| Compound | Symmetry | Functional | Static refractive index n(0) | Electronic part of the relative permittivity (εel) | RI at 589 nm | Long-wavelength Δn | Birefringence value (Δn) at λ = 589 nm | Energy at which direct absorption first reaches 1 per micrometre [eV] |
|---|---|---|---|---|---|---|---|---|
| Be1 Cr1 Cs1 S3 | Cmcm | r²SCAN shifted to the HSE06 gap | 2.36 | 5.55 | 2.61 | 0.207 | 0.430 | 2.44 |
| Rb2MoCl2F4 | C2/m | r²SCAN+U shifted to the HSE06 gap | 1.64 | 2.68 | 1.66 | 0.105 | 0.116 | 2.77 |
| C14H14AgN5O2 | P2/c | r²SCAN+rVV10 shifted to the HSE06 gap | 1.87 | 3.50 | 1.97 | 0.577 | 0.722 | 2.62 |
| Mg2 N3 Nb1 | C2/c | r²SCAN shifted to the HSE06 gap | 2.45 | 5.99 | 2.60 | 0.210 | 0.284 | 3.03 |